Calculated properties

Q: What does transition-state theory on HSE06-D3(BJ)//r2SCAN+rVV10 give for the reaction O-H* + Hf(NMe2)4 → O-Hf(NMe2)3* + HNMe2 (Hf(NMe2)4 = tetrakis(dimethylamido)hafnium) at a full inhibitor layer of butylphosphonic acid (bound by BuPO3H2 + OH* → PC4H10O3* + H2O; 3.3 per nm²) on a-HfO2 with a surface OH coverage of 6.7 per nm² (1.19 nm² cell, gas at 10 Pa) (remark: not checked against measurements; from a constrained structure, not a true saddle; one patch of a glass that a learned potential made; with estimated vibrations)?
A: The log10 of the rate constant from the adsorbed state in s⁻¹ at 250 °C is -13.8.

Q: What does HSE06 on r2SCAN geometries give for a Ga atom (bonded to 4 O; 3.98 Å from the defect) at an O vacancy holding one H (charge +1; as H on metal; the missing O was bonded to 2 In and 1 Ga; nearest metals Ga at 1.9 Å, In at 2.1 Å, In at 2.7 Å, In at 3.5 Å and In at 3.6 Å) in amorphous InGaZnO4 (remark: such values missed their lab check; a learned potential made the glass)?
A: The nuclear quadrupole coupling constant C_Q of ⁷¹Ga is -12.0 MHz.

Q: What does transition-state theory on HSE06-D3(BJ)//r2SCAN+rVV10 give for the reaction Cl* + Ge2H6 → H* + GeH2(GeH3)Cl on Cl-passivated Si(100)-2×1 with each dimer atom bonded to one Cl (1.18 nm² cell, gas at 10 Pa) (remark: r2SCAN+rVV10 missed its lab check on sticking probabilities)?
A: The log₁₀ of the net reaction rate per surface site (s⁻¹) at 150 °C, side reactions ignored is -14.7, the log₁₀ of the net reaction rate per surface site (s⁻¹) at 250 °C, side reactions ignored is -11.9, the log₁₀ of the net reaction rate per surface site (s⁻¹) at 350 °C, side reactions ignored is -9.9 and the log₁₀ of the net reaction rate per surface site (s⁻¹) at 450 °C, side reactions ignored is -8.5.

Task: estimate the CCSD(T)//ωB97X-D3(BJ) result for gaseous SiCpCl2 (name: dichloro(cyclopentadienyl)silicon) (remark: not checked against measurements).
Answer: IE_v 8.41 eV, adiabatic IE 6.50 eV, vertical electron affinity 1.61 eV, adiabatic electron affinity (EA_a) 2.64 eV and anion vertical detachment energy 3.48 eV

Q: What does ωB97M-V/SMD//B3LYP-D4 with no outer waters give for aqueous [Zr(OH)6]²⁻ (octahedral, singlet)?
A: The WBI_min(Zr–OH) is 0.60 and the max Wiberg BO for Zr–hydroxo bonds is 0.64.

Q: What does HSE06//r2SCAN+rVV10 give for the removal of one surface atom as GeCl4(g) on Cl-covered Ge(100) at 6.3 Cl atoms/nm², starting from the clean p(2×2) buckled-dimer surface (1.28 nm² cell) (remark: not checked against measurements; an upper bound)?
A: The energy of removal at the most favourable site found, using surface ligands where any are needed is 3.91 eV.

Q: What does RPBE//r2SCAN+rVV10 give for the removal of one surface atom as NH3(g) on β-Si3N4(0001) terminated with 6.0 NH2 and 6.0 NH per nm², at an adsorbed HF coverage of 4.0 per nm² (1.50 nm² cell) (remark: not checked against measurements; an upper bound)?
A: The energy of removal at the most favourable site found, using surface ligands where any are needed is 0.16 eV.

Q: What does rev-vdW-DF2 give for a 5-layer stack of WS2 in AbA CaC AbA BaB AcA stacking (sites lettered from the bottom, anions in capitals) (remark: not checked against measurements)?
A: The absolute VBM position (referenced to the vacuum above) is -5.432 eV and the conduction-band minimum (CBM) measured from the upper-surface vacuum level is -4.360 eV.

Task: estimate the RPBE ΔSCF on r2SCAN+rVV10 geometries result for a surface O atom (bonded to 3 Mo, and to Si of the adsorbate; 0.3 Å above the adsorbate-free surface's top heavy atom) beside reacted SiH2Cl2 (split into ClH2Si (on O) and Cl (on Mo)) on Mo(110)-(2×1) with 0.5 ML of O in threefold hollow sites (coverage 0.89 per nm²) (remark: its lab check passed, but had no case like this; other products may be lower).
Answer: EB(O 1s) (EF = 0, calibrated to one experimental line) 531.79 eV

Task: estimate the TASK on r2SCAN geometries result for 4H-SiC:B (P63mc, [B] = 1.0×10²¹ cm⁻³, 2.08% of C sites) (periodic array of neutral dopants, site beside 4 Si (quasi-cubic), at the undoped r2SCAN lattice, site symmetry 3m, no spin-orbit coupling) (remark: not checked against measurements; another form is close in energy, and other methods may prefer it).
Answer: ΔE on doping, lowest split VBM level (minority spin) -0.355 eV, minority-spin spectral weight of the lowest level of the split valence band edge 23 %, energy of the second-lowest minority-spin VBM-derived level relative to the undoped VBM 0.249 eV and spectral weight of the second-lowest minority-spin level derived from the valence-band edge 74 %

Q: What does RPBE-D3//r2SCAN+rVV10 give for clean Cu2O(111) with adsorbed AlCl3 (coverage 0.81 per nm², intact) (remark: not checked against measurements; distant slab atoms move, so it may depend on the cell's size; counts from the monomer, though the vapour can be largely dimers; the surface is metastable, as it has a lower form)?
A: The adsorption energy (negative if bound) is -3.04 eV.

Task: estimate the transition-state theory on r2SCAN+rVV10 result for stepped Cu(100) with a single Cu adatom and a close-packed step having Zn at every second edge position (remark: this method missed its lab check on barriers; the added element's arrangement is assumed).
Answer: rate constant k(25 °C) per path for hops along the step's lower edge 580000 s⁻¹, rate constant k(100 °C) per path for hops along the step's lower edge 1.4e+07 s⁻¹, rate constant k(250 °C) per path for hops along the step's lower edge 4.9e+08 s⁻¹ and rate constant k(400 °C) per path for hops along the step's lower edge 3.6e+09 s⁻¹

Task: estimate the scalar-relativistic MP2 result for an isolated pair of neutral He and Na atoms (lowest electronic state found, relative to the separate atoms) (remark: not checked against measurements).
Answer: two-body interaction energy at 0.25 Å separation 360.1 eV, two-body interaction energy at 0.3 Å separation 243.3 eV, two-body interaction energy at 0.35 Å separation 173.5 eV, two-body interaction energy at 0.4 Å separation 130.0 eV, two-body interaction energy at 0.45 Å separation 101.9 eV and two-body interaction energy at 0.5 Å separation 82.58 eV

Q: What does transition-state theory on r2SCAN+rVV10 give for the reaction Si-C + NH3 → Si-NH2 + H-C of one molecule with one Si-C bond in organosilicate glass (SiCOH) with 25% of its bridges as Si-CH2-Si (Si32C16O48H32 model) (at one 1.84 Å bond picked for a low product, with the attacked Si bonded to 3 O and 1 C, and the leaving C to 2 H and 2 Si at angles of 106°, 111° and 117° to the bond) (remark: not checked against measurements; the glass is a bond-switching model; no tunnelling or back reaction)?
A: The base-10 logarithm of the ZPE-inclusive rate prefactor in s⁻¹ at 900 °C is 10.8.

Task: estimate the transition-state theory on r2SCAN+rVV10 (no better than guessing on published processes) result for the initial uptake of dicobalt hexacarbonyl tert-butylacetylene with no inhibitor on bare Ru(0001) vs. a-SiO2 (4.1 OH/nm²) (precursor at 10 Pa) (remark: this method missed its lab check on sticking probabilities; first steps on ideal surfaces, not a film's selectivity; one patch of a glass that a learned potential made; the slab has a lower form; this approach missed its lab check on selectivity; uptake on Ru(0001) may be too high; uptake on SiO2 may be too low).
Answer: decadic logarithm of the uptake rate ratio r(Ru(0001))/r(SiO2) at 350 °C 11.4

Task: estimate the rev-vdW-DF2//r2SCAN+rVV10 result for an inhibitor layer of (dimethylamino)trimethylsilane (bound by SiMe3(NMe2) + H* → SiC3H9* + C2H7N) on a-TiO2 with a surface OH coverage of 4.1 per nm² (1.46 nm² cell) (remark: r2SCAN+rVV10 missed its lab check on layers' densities and losses; one patch of a glass that a learned potential made).
Answer: reaction energy per added molecule from 0 to 0.7 per nm² -1.14 eV, reaction energy per added molecule from 0.7 to 1.4 per nm² -0.87 eV, reaction energy per added molecule from 1.4 to 2 per nm² -1.00 eV, reaction energy per added molecule from 2 to 2.7 per nm² -0.81 eV and reaction energy per added molecule from 2.7 to 3.4 per nm² -0.92 eV

Task: estimate the LC-ωPBE-D3(BJ)/SMD//B3LYP-D4 result for the aqueous cleavage of the Si-O bond of Si(NH2)3-OSiH3 (a cluster model of silicon oxynitride) by water (3 further explicit waters, in pure water, associative path) (remark: this method missed its lab check; probably overstates the barrier, as another protonated group would leave first).
Answer: Gibbs free energy barrier at 25 °C (largest rise from the reactants or any preceding minimum, including off-path minima) 79.4 kJ/mol and lg(k/s⁻¹) per bond from Eyring theory in pure H2O at 25 °C -1.1

Task: estimate the ωB97M-V//ωB97X-D3(BJ) result for gaseous Re(O)H⁻ (anion of: hydridooxorhenium).
Answer: spin degeneracy of the electronic ground state 4

Q: What does DFT-PBEsol give for the Si vacancy on Sc/Si-terminated CrB-type ScSi(010) (ideal cut, lowest-energy termination) (remark: the same calculation in r2SCAN missed its lab check on pure metals' adatoms; uses lower magnetic states in which it wasn't relaxed)?
A: The migration energy barrier in the [001] direction is 2.80 eV, the Q∥ (E_f + Em) for diffusion parallel to [001], stoichiometric crystal at 300 °C is 4.82 eV, the diffusion barrier Em perpendicular to [001] is 3.42 eV and the activation energy Q for diffusion transverse to [001], formation plus migration, at exact stoichiometry and 300 °C is 5.43 eV.

Task: estimate the transition-state theory on r2SCAN-D4//PBE0-D3(BJ) result for the gas-phase reaction Hf(NMe2)3(OtBu) → Hf(NMe2)3(OH) + Me2C=CH2 (remark: not checked against measurements).
Answer: log10 of the high-pressure-limit rate constant in s⁻¹ at 200 °C -12.6, log10 of the high-pressure-limit rate constant in s⁻¹ at 300 °C -8.0 and log10 of the high-pressure-limit rate constant in s⁻¹ at 400 °C -4.8

Q: What does CCSD(T)//ωB97X-D3(BJ) give for the gas-phase ion-pair formation e⁻ + Si(NH2)(OMe)2 → Si(OMe)2⁺ + NH2⁻ + e⁻ (remark: not checked against measurements)?
A: The reaction threshold energy from thermochemistry at 0 K is 10.29 eV.

Q: What does a mean-field microkinetic model on rev-vdW-DF2 (worse than guessing on published processes) give for thermal ALD of Rh on Rh(111) from Rh(EtCp)(chd), then (CH3)2NNH2 (doses: 10 Pa for 2 s then 100 Pa for 10 s, with 5 s purges, chd: 1,3-cyclohexadiene) (remark: this model missed its lab check; the model has no sink for the precursor's carbon, so any that stays limits growth; self-limited growth, with solid C favoured)?
A: The net Rh atom uptake per ALD cycle at 400 °C is 0.32 atoms/nm².

Task: estimate the DFT (LDA) result for Sc-doped antipolar orthorhombic Pbca Hf0.5Zr0.5O2 with 6.25% Sc on the cation sites and 1.56% charge-compensating O vacancies on the O sites (clamped to the polar phase's (111) plane at +2% biaxial strain, in its own lowest orientation, one quasi-random Hf15Zr15Sc2O63 cell) (remark: not checked against measurements).
Answer: relative energy with respect to the ferroelectric Pca2_1 film -7.2 meV per formula unit

Q: What does DFT-PBEsol give for scandium-doped zinc blende GaN, 25 at.% on the cation sublattice (stress-free, one quasi-random Ga36Sc12N48 cell) (remark: not checked against measurements)?
A: The ΔE relative to wurtzite is 55.3 meV per formula unit.

Q: What does r2SCAN+rVV10 give for P21/c ZrO2 co-doped with 3.12% Al and 3.12% Ga on the cation sublattice, charge-compensated by vacancies on 1.56% of O sites (stress-free, one quasi-random Zr30AlGaO63 cell)?
A: The effective coordination number of Al is 5.6, the d_mean(Al), bond length is 1.952 Å, the effective coordination number of Zr is 6.5, the d_mean(Zr), bond length is 2.133 Å, the effective coordination number of Ga is 4.6 and the d_mean(Ga), bond length is 1.955 Å.

Task: estimate the LDA on rescaled PBEsol geometries result for the (2 1 -1) surface of WSi2 (C11b structure, unreconstructed, vicinal to (110), second lowest-energy edge termination in PBEsol at midway chemical potentials, whose least coordinated atom is Si with 5 neighbours, with 1 more Si atom per period than the crystal and its terraces would have) (remark: not checked against measurements).
Answer: E_surf (chemical potentials midway between the pure elements' limits) 2.75 J/m2

Task: estimate the hybrid DFT (HSE06) result for a C dopant on an Al site in w-AlN (charge -1, C relaxed off the site).
Answer: shortest C–N distance among the neighbors of C and of its initial site 1.56 Å, radial force constant for the shortest C–N contact (counting N atoms neighbouring C or its unrelaxed site) 6.0 eV/Å², carbon–nitrogen separation (2nd–3rd closest N atoms neighbouring C or its initial position) 1.58 Å, C–N stretching force constant for the 2nd to 3rd nearest N atoms among the neighbors of C and of its initial site 5.5 eV/Å², length of each of the 2 shortest C–Al contacts, counting neighbors of C and of its unrelaxed position 2.23 Å and C–Al bond-stretching force constant k (2 closest Al among the neighbours of C and of its original site) 3.4 eV/Å²

Q: What does DFT (LDA) give for polar orthorhombic HfO2 (S.G. 29, Pca21), 3.12% O site vacancies, uncompensated (stress-free, Hf32O62 cell, single domain, axis 1 the long one and 3 along the polarization as counted from fluorite) (remark: not checked against measurements)?
A: The piezoelectric charge constant d33 is -3.9 pm/V, the piezoelectric charge constant d31 is -0.8 pm/V, the piezoelectric charge constant d32 is -1.7 pm/V, the piezoelectric charge constant d15 is -1.2 pm/V, the piezoelectric charge constant d24 is 7.6 pm/V and the substrate-clamped piezoelectric response d33,f along c is -4.82 pm/V.

Q: What does r2SCAN ΔSCF on r2SCAN+rVV10 geometries give for an O atom (in O2; bonded to O, and to Si of the surface) of reacted O2 (turned into CH3O2 (with CH3 from the slab, on Si)) on α-cristobalite SiO2(101) with 4.9 Si-CH3 per nm² (coverage 0.61 per nm²) (remark: its lab check passed, but had no case like this; other products may be lower)?
A: The O 1s core ionization energy (relative to the vacuum level of the surface with no adsorbate, calibrated using one experimental peak) is 537.96 eV, the O 1s CLS relative to the substrate component is 1.14 eV, the initial-state term of ΔEB(O 1s) relative to the substrate line is 1.41 eV and the O 1s final-state shift vs. the substrate line is -0.27 eV.

Task: estimate the ωB97X-D3(BJ) result for gaseous SnHCl3⁺ (doublet, cation of: trichlorohydridotin).
Answer: Sn–H interatomic distance 1.670 Å, shortest centre–ligand Sn–Cl bond distance 2.228 Å, longest Sn–Cl distance from the central atom to a ligand 2.368 Å, smallest Cl–Sn–Cl bond angle 68 deg, maximum Cl-Sn-Cl angle 110 deg and minimum bond angle θ(Cl–Sn–H) 115 deg

Q: What does r2SCAN+rVV10 give for the reaction HfCl4 → HfCl3* + Cl* at a full inhibitor layer of butanal (bound by butanal → C4H7O* + ½ H2; 3.8 per nm²), less one molecule per cell, on pristine Ru(0001) (1.57 nm² cell) (remark: not checked against measurements; the inhibitors move aside, over an unknown barrier)?
A: The energy change of reaction from isolated reactants to adsorbed products is -2.74 eV.

Task: estimate the HISS result for interstitial H in amorphous In-Ga-Zn oxide (In:Ga:Zn = 5:1:6) (162-atom sample no. 2) (remark: a learned potential made the glass; the activation energy is too high, to judge by measurements).
Answer: long-range Em from the lowest-energy site in the +1 charge state 1.25 eV